First-principles data

tetragonal K₂CdH₂Br₂ [P4/mmm] by PBE+D3(BJ) → electron band mass 0.45 m₀